DFT results

DFT-r2SCAN run on ZnSiTeO6 in P-31c, trigonal (remark: without LO-TO splitting) finished: highest optical phonon frequency at Γ = 824 cm⁻¹
DFT-r2SCAN run on antifluorite Rh2P (remark: without LO-TO splitting) finished: highest optical phonon frequency at Γ = 325 cm⁻¹
DFT-r2SCAN run on Sr2MgSnO5 in Cmc2_1, orthorhombic (remark: without LO-TO splitting) finished: highest optical phonon frequency at Γ = 635 cm⁻¹
DFT-r2SCAN run on KH2PO3S in Cm (remark: without LO-TO splitting) finished: highest optical phonon frequency at Γ = 2729 cm⁻¹